Simulation summary

formula	case	functional	remark	result
otherwise hydrogen-terminated Si(001)-2×1 surface	reaction Si3H8(g) → Si3H7* + H* (dissociative adsorption) at the two atoms of one dimer (bare Si and bare Si), slab area 2.36 nm² per cell	transition-state theory on r²SCAN+rVV10	this method missed its lab check on barriers	log10(k/s⁻¹) from the adsorbed state at 800 °C 11.8; log10(k/s⁻¹) from the adsorbed state at 1000 °C 11.8
single-silanol-terminated (101) surface of α-cristobalite SiO<sub>2</sub> with a hydroxyl density of 4.9 nm⁻²	etch step (*O)3Si(SH) + HF(g) + H2O(g) → (*O)2SiF(SH) + *OH + H2O(g) (HF breaking the Si-O back bond, with H2O as the proton's relay), supercell cross-section 1.63 nm²	transition-state theory on r²SCAN+rVV10	this method missed its lab check on barriers; the products lie above the transition state	log10(k/s⁻¹) for barrier crossing from the adsorbed state at 25 °C -12.8; log10(k/s⁻¹) for barrier crossing from the adsorbed state at 250 °C -1.7; log10(k/s⁻¹) for barrier crossing from the adsorbed state at 600 °C 4.2
otherwise clean silicon (001)-(2×1) surface	reaction CH3* + H* → CH4(g) (recombinative desorption) at the two atoms of one dimer (Ge-CH3 and Ge-H), periodic surface cell, 2.36 nm²	transition-state theory on rev-vdW-DF2//r²SCAN+rVV10	r2SCAN+rVV10 missed its lab check on barriers; a higher saddle may lie on the way; other bonds change too; the surface rearranged as it relaxed	log₁₀ of the first-order rate constant for barrier crossing at 400 °C, in s⁻¹ -0.9; log₁₀ of the first-order rate constant for barrier crossing at 600 °C, in s⁻¹ 2.4; log₁₀ of the first-order rate constant for barrier crossing at 800 °C, in s⁻¹ 4.5; log₁₀ of the first-order rate constant for barrier crossing at 1000 °C, in s⁻¹ 6.0